First-principles data

compound & case & functional & position of the slab's highest filled level prior to reaction, with the vacuum level set to zero [eV] & lowest unoccupied level of the slab relative to the vacuum level before reaction [eV] & change in the slab's outward dipole per simulation cell on going from the unreacted surface to the saddle point [e Å] \\
\hline
α-cristobalite SiO2(101) with 4.9 single silanols per nm² & etch step (*O)2SiF2 + CHF3(g) → (*O)SiF3 + *OCHF2 (CHF3 breaking the Si-O back bond; once the site has reacted with 1 HF), 1.63 nm² cell & r2SCAN+rVV10 & -8.20 & -1.59 & 0.30 \\